Simulation summary

[HSE06 hybrid DFT] spinel Y2ZnSe4, zinc-on-selenium antisite defect (ZnSe): (2+/1+) defect level above the top of the valence band = 1.00 eV, (2+/1+) defect level below the bottom of the conduction band = 0.06 eV, (1+/0) defect level above the top of the valence band = 1.04 eV, (1+/0) defect level below the bottom of the conduction band = 0.01 eV
[r2SCAN+rVV10 with HSE06 band edges] 2H-tungsten diselenide, silicon dopant on a selenium site (SiSe): (0/1−) defect level above the top of the valence band = 0.53 eV, (0/1−) defect level below the bottom of the conduction band = 0.97 eV, (1−/2−) defect level above the top of the valence band = 1.28 eV, (1−/2−) defect level below the bottom of the conduction band = 0.22 eV
[r2SCAN with HSE06 band edges] MgCdO2 (Cm, no. 8), cadmium vacancy (VCd), Wyck. 2a, frac. coords. 0.51 0 0.51: (1−/2−) defect level above the top of the valence band = 2.01 eV, (1−/2−) defect level below the bottom of the conduction band = 0.42 eV
[r2SCAN+rVV10 with HSE06 band edges] Cd4ZnSe5 (R3m, no. 160), fluorine dopant on a selenium site (FSe), Wyck. 3a, frac. coords. 0 0 0.65 (remark: further charges may be stable): (1+/1−) defect level above the top of the valence band = 1.47 eV, (1+/1−) defect level below the bottom of the conduction band = 0.10 eV